We ran WC on VHfGe (P4/nmm, #129) (remark: doubtful: it includes the strain energy of another functional's geometry) and found that its formation energy is -0.67 eV per atom.